DFT results

1. amorphous indium gallium zinc oxide with an atomic ratio of In:Ga:Zn = 3:2:1, O atom (bonded to 3 In and 1 Zn at 2.02 to 2.34 Å), defect-free, melt-quenched sample 6: LAK on r²SCAN geometries (remark: such values missed their lab check; a learned potential made the glass) quadrupole coupling C_Q of ¹⁷O 2.79 MHz
2. amorphous indium gallium zinc oxide with an atomic ratio of In:Ga:Zn = 1:1:4, O atom (bonded to 1 In and 3 Zn; 3.79 Å from the defect) at an O vacancy with one H 2.9 Å away (charge -1; as H on metal; the missing O was bonded to 4 Zn; the metals nearest to the vacant site are Zn at 1.1 Å, Zn at 1.6 Å, Zn at 2.2 Å, Zn at 3.2 Å and Zn at 3.3 Å): r2SCAN meta-GGA (remark: such values missed their lab check; a learned potential made the glass; metals trap two of the electrons, and in HSE06 such forms are almost never as stable as charge +1; includes a lasting rearrangement of the glass) quadrupole coupling C_Q of ¹⁷O -1.24 MHz, field-gradient asymmetry η 0.52
3. InGaZnO4 with an amorphous structure, O atom (neighbours Ga at 1.83 Å (which has 4 O), In at 2.18 Å (6 O), In at 2.21 Å (6 O); 3.71 Å from the defect) at an O vacancy with one H 2.3 Å away (charge -1; as H on metal; the missing O was bonded to 1 In and 2 Ga; the metals nearest to the vacant site are Ga at 1.5 Å, Zn at 1.6 Å, Zn at 2.3 Å, Ga at 2.5 Å and Ga at 3.0 Å): HSE06 on r²SCAN geometries (remark: such values missed their lab check; a learned potential made the glass; metals trap two of the electrons, and in HSE06 such forms are almost never as stable as charge +1) quadrupole coupling C_Q of ¹⁷O 5.05 MHz, field-gradient asymmetry η 0.42
4. amorphous GaZnO_x (Ga/Zn = 1/2), O atom (neighbours Zn at 1.82 Å (which has 3 O), Ga at 1.87 Å (4 O), Zn at 1.97 Å (4 O); 3.85 Å from the defect) at an O vacancy with one H 2.1 Å away (charge +1; as H on metal; the missing O was bonded to 3 Ga; the metals nearest to the vacant site are Ga at 1.9 Å, Ga at 2.2 Å, Ga at 2.4 Å, Zn at 2.6 Å and Zn at 2.7 Å): HSE06 on r²SCAN geometries (remark: such values missed their lab check; a learned potential made the glass) quadrupole coupling C_Q of ¹⁷O 4.50 MHz, field-gradient asymmetry η 0.19
5. amorphous InZnO_x (In/Zn = 2/1), O atom (bonded to 2 In and 1 Zn; 3.37 Å from the defect) at an O vacancy with one H 3.7 Å away (charge -1; as H on metal; the missing O was bonded to 1 In and 2 Zn; the metals nearest to the vacant site are Zn at 1.7 Å, In at 1.8 Å, Zn at 1.8 Å, Zn at 3.0 Å and In at 3.4 Å): r2SCAN meta-GGA (remark: such values missed their lab check; a learned potential made the glass; it may ionize in a larger cell; metals trap two of the electrons, and in HSE06 such forms are almost never as stable as charge +1) quadrupole coupling C_Q of ¹⁷O 2.19 MHz, field-gradient asymmetry η 0.72
6. amorphous indium gallium zinc oxide with an atomic ratio of In:Ga:Zn = 1:1:2, O atom (neighbours Zn at 1.96 Å (which has 4 O), Ga at 2.03 Å (5 O), In at 2.11 Å (6 O), In at 2.29 Å (5 O); 2.42 Å from the defect) at interstitial H (charge -1; as H on metal; nearest metals Ga at 1.7 Å, Zn at 2.2 Å, In at 2.2 Å, Zn at 2.8 Å and In at 3.1 Å): LAK on r²SCAN geometries (remark: such values missed their lab check; a learned potential made the glass; usually not the lowest form at this charge; the sign means little, as η is near 1) quadrupole coupling C_Q of ¹⁷O 1.28 MHz, field-gradient asymmetry η 0.78
7. amorphous In-Ga-Zn oxide (In:Ga:Zn = 2:1:2), O atom (bonded to 2 In and 1 Ga; 3.30 Å from the defect) at an O vacancy (charge +2; the missing O was bonded to 2 In, 1 Ga and 1 Zn; nearest metals Ga at 2.1 Å, Zn at 2.4 Å, In at 2.4 Å, In at 2.7 Å and Ga at 3.0 Å): LAK on r²SCAN geometries (remark: such values missed their lab check; a learned potential made the glass; includes a lasting rearrangement of the glass) quadrupole coupling C_Q of ¹⁷O 4.23 MHz
8. amorphous In-Ga-Zn oxide (In:Ga:Zn = 1:2:1), O atom (bonded to 1 In, 1 Ga and 1 Zn at 1.90 to 2.10 Å), defect-free, quenched sample 5: LAK on r²SCAN geometries (remark: such values missed their lab check; a learned potential made the glass) quadrupole coupling C_Q of ¹⁷O 4.35 MHz
9. amorphous InZnO_x (In/Zn = 1/3), O atom (bonded to 1 In and 3 Zn; 3.92 Å from the defect) at an O vacancy holding one H (charge -1; as H on metal; the missing O was bonded to 1 In and 3 Zn; nearest metals Zn at 1.3 Å, In at 2.0 Å, Zn at 2.1 Å, Zn at 2.3 Å and Zn at 3.1 Å): LAK on r²SCAN geometries (remark: such values missed their lab check; a learned potential made the glass; it may ionize in a larger cell; metals trap two of the electrons, and in HSE06 such forms are almost never as stable as charge +1) quadrupole coupling C_Q of ¹⁷O -2.17 MHz
10. amorphous GaZnO_x (Ga/Zn = 1/1), O atom (bonded to 2 Ga and 1 Zn at 1.81 to 1.94 Å), defect-free, melt-quenched sample 3: LAK on r²SCAN geometries (remark: such values missed their lab check; a learned potential made the glass) quadrupole coupling C_Q of ¹⁷O -4.27 MHz
11. In2O3 with an amorphous structure, O atom (bonded to 4 In; 3.52 Å from the defect) at two interstitial H from a split H2 (charge 0; as one H on metal and a hydroxyl; the metals nearest to either H are In at 1.9 Å, In at 2.1 Å, In at 2.6 Å, In at 2.6 Å and In at 3.1 Å): LAK on r²SCAN geometries (remark: such values missed their lab check; a learned potential made the glass; includes a lasting rearrangement of the glass) quadrupole coupling C_Q of ¹⁷O -2.98 MHz
12. amorphous In-Ga oxide (In:Ga = 1:2), O atom (bonded to 3 Ga at 1.85 to 2.33 Å), defect-free, quenched sample 4: r²SCAN with semicore states (remark: such values missed their lab check; a learned potential made the glass) quadrupole coupling C_Q of ¹⁷O 4.09 MHz